DFT results

- Pd1 Sr1 Te1 [P-6m2, hexagonal]: DFT-PBEsol V/N 26 Å³ per atom
- Mg2 Nb1 Pd3 (110) surface [P4/mmm, tetragonal], 6.2 Å film: DFT (r2SCAN) WF 4.1 eV
- PtPdV6Ge4 [Pm]: SCAN electronic DOS in a window of about ±0.4 eV centered on the Fermi energy 0.666 states/eV per atom
- ordered CdS0.2Se0.6Te0.2 (11-20) surface [R3m, rhombohedral], 6.5 Å film: hybrid DFT (HSE06) calculated minimum direct band gap 2.301 eV
- Al2 Sc1 Si2 (0001) surface [P-3m1, trigonal], 12.3 Å film: rev-vdW-DF2 (remark: doubtful) electronic DOS in a window of about ±0.2 eV centered on the Fermi energy 0.456 states/eV per atom
- Ag1 Ir3 Sn4 Sr2 [P-4m2, tetragonal]: DFT-PBEsol electronic DOS in a window of about ±0.4 eV centered on the Fermi energy 0.605 states/eV per atom
- Ag2 Ba5 Sn1 [Fmmm, orthorhombic], substitutional palladium on the silver site, 1 in 8: DFT (r2SCAN) electronic DOS in a window of about ±0.4 eV centered on the Fermi energy 0.853 states/eV per atom
- ScPt2Si2 [P4/nmm], (100) surface, 11.6 Å film: MS0 electronic DOS in a window of about ±0.2 eV centered on the Fermi energy 0.460 states/eV per atom
- Ca3 La1 Mg4 [P4/mmm, tetragonal], neutral calcium vacancy (site 1 of 2), 32-atom cell, from the pure elements: hybrid DFT (HSE06) (remark: doubtful: it includes the strain energy of another functional's geometry) defect formation energy 1.4 eV
- Ba1 Nb2 O6 [Pbam, orthorhombic], substitutional iridium on the niobium site, 1 in 8: DFT (r2SCAN) calculated E_gap (HOMO-LUMO) 0.351 eV
- Ir4 Ti4 Zr5 (101) surface [I4/m, tetragonal], 4.0 Å film: DFT (r2SCAN) WF 3.2 eV
- RhCo3Pt [R3m], (11-20) surface, 5.2 Å film: DFT (r2SCAN) calculated Eg 0.0 eV